Simulation summary

C12H11ClN4O2Pd (C2/m) by r2SCAN+rVV10 -> valence-band separation Ev1 − Ev2 0.56 eV
Sr2CaGa2Ge2 (Immm) by r2SCAN -> plasma frequency 2.52 eV, Fermi velocity vF (rms) 4.78 ×10⁵ m/s, figure of merit ρ0λ 39.5 ×10⁻¹⁶ Ω m², lowest plasma frequency ωp 1.07 eV, maximum plasma frequency 3.14 eV, ρ × λ (best axis) 24.1 ×10⁻¹⁶ Ω m²
cubic double perovskite Sr2AlNbO6 by r2SCAN -> energy above hull (E_hull) 0.0 meV/atom, energy of cohesion 6.36 eV/atom, ρ 5.50 g/cc
Hf1 K1 Rh1 S3 (P21/m) by r2SCAN -> centre of gravity of the occupied S 3p states with respect to the Fermi energy -3.83 eV
Cs3 K1 S8 W2 (P-3m1) by r2SCAN+rVV10 -> valence-band separation Ev1 − Ev2 0.00 eV
Au1 Ba1 Pd1 (P-6m2) by r2SCAN -> plasma frequency 4.03 eV, Fermi velocity vF (rms) 7.09 ×10⁵ m/s, figure of merit ρ0λ 21.6 ×10⁻¹⁶ Ω m², lowest plasma frequency ωp 2.58 eV, maximum plasma frequency 4.58 eV, ρ × λ (best axis) 16.3 ×10⁻¹⁶ Ω m²
Al10 Fe2 La1 (Cmcm) by r2SCAN -> maximum spin moment within an atomic sphere 1.30 μB, splitting between spin-up and spin-down bands averaged over the top 1 eV of filled states 0.040 eV, average spin splitting in the lowest 1 eV of unoccupied states 0.046 eV, maximum current spin polarization 18 %, min E(other magnetic orders) − min E(altermagnetic orders) -18 meV per magnetic atom
K1 Mo2 O8 Sb1 (P-1) by r2SCAN -> electron effective mass m* 6.20 m0
Ag2 Au2 Ga1 Mg1 (Pmc21) by r2SCAN -> number of electrons in occupied 4p states per Ga atom 2.8, centre of gravity of the occupied Ga 4p states with respect to the Fermi energy -3.86 eV
Fe1 Rh1 Si2 Y1 (I-4m2) by HSE06 -> computed energy gap 0.00 eV
La2 Pd6 Sb3 (P-62m) by r2SCAN -> dNN(Pd–Sb) 2.61 Å, dNN(La–Pd) 3.23 Å
O3 Te1 Zn1 (Pnma) by r2SCAN shifted to the HSE06 gap -> long-wavelength refractive index 2.01, clamped-ion dielectric permittivity ε(∞) 4.02, refractive index n (λ = 589 nm) 2.05, zero-frequency electronic birefringence Δn(0) 0.078, 589 nm birefringence 0.085, Abbe coefficient 29
Al2 Pt9 Sb1 (P4/mmm) by r2SCAN -> mean atomic volume 15.3 Å^3/atom
Ba1 Cr2 La1 O8 (C2) by r2SCAN+U -> magnetic polarization J 0.053 T, electron spin polarisation at εF 100 %
Au1 Br1 Se1 (Pnma) by r2SCAN+rVV10 shifted to the HSE06 gap -> long-wavelength refractive index 3.18, clamped-ion dielectric permittivity ε(∞) 10.1, refractive index n (λ = 589 nm) 4.60, zero-frequency electronic birefringence Δn(0) 0.295, 589 nm birefringence 0.391, direct absorption edge (α = 1 μm⁻¹) 1.66 eV
Be1 Na1 Se3 V1 (Cmcm) by HSE06 -> computed minimum direct band gap 1.04 eV
Br6 Rb1 Tl3 (P21/c) by r2SCAN+rVV10 -> mean atoms-in-molecules (AIM) charge on Rb 0.85 e, mean atoms-in-molecules (AIM) charge on Tl 0.85 e, mean atoms-in-molecules (AIM) charge on Br -0.57 e
Al2 B2 Fe1 (P4/mbm) by r2SCAN -> plasma frequency 4.00 eV, Fermi velocity vF (rms) 4.38 ×10⁵ m/s, figure of merit ρ0λ 14.5 ×10⁻¹⁶ Ω m², lowest plasma frequency ωp 3.56 eV, maximum plasma frequency 4.76 eV, ρ × λ (best axis) 10.3 ×10⁻¹⁶ Ω m²
Ag6 Mg1 Sc2 (C2/m) by r2SCAN -> resistivity × MFP, worst axis 20.9 ×10⁻¹⁶ Ω m²
Cs1 Na1 O8 Ru2 (C2/m) by HSE06 -> highest Ru on-site moment magnitude within atom-centered spheres 0.38 μB, highest O on-site moment magnitude within atom-centered spheres 0.11 μB
Rb2YPuO6 (Fm-3m) by r2SCAN -> energy above hull (E_hull) 0.0 meV/atom, energy of cohesion 5.30 eV/atom, ρ 6.33 g/cc, formation energy per atom including spin-orbit coupling -2.777 eV/atom
Ca1 Cu3 La2 (P4/mmm) by r2SCAN -> unscreened intraband plasma energy 4.47 eV, minimum unscreened plasma energy over polarizations 3.52 eV, lowest plasmon frequency 11.19 eV, −Re(ε)/Im(ε) at a wavelength of 633 nm 0.12, fraction of incident sunlight absorbed by an opaque specimen 39 %, light transmittance τv of a 10 nm layer 33 %
BiAuS2 (R-3m) by r2SCAN+rVV10 -> principal component of the electric field gradient at the bismuth site 4.09 ×10²¹ V/m², Bi quadrupolar asymmetry parameter ηQ 0.00, magnitude of CQ(Bi) 41.8 MHz, highest NQR transition frequency for Bi 6.96 MHz, principal component of the electric field gradient at the sulfur site 4.16 ×10²¹ V/m², S quadrupolar asymmetry parameter ηQ 0.00
Ca2 Se6 Tl3 U1 (C2/m) by r2SCAN+rVV10 -> principal component of the electric field gradient at the calcium site 0.62 ×10²¹ V/m², Ca quadrupolar asymmetry parameter ηQ 0.53, magnitude of CQ(Ca) 0.612 MHz, highest NQR transition frequency for Ca 0.127 MHz